Computed values

- clean W(110) surface, surface W atom (bonded to H and 10 W, and to C of the adsorbate; level with the adsorbate-free surface's top heavy atom) beside intact adsorbed butanal, adsorbate coverage of 0.88 per nm²: r2SCAN+rVV10 r(W-H) 2.08 angstrom, shortest W-W bond distance 2.64 angstrom, W-W bond length (max) 3.36 angstrom, distance from surface W to the bonded C atom of the adsorbate 2.24 angstrom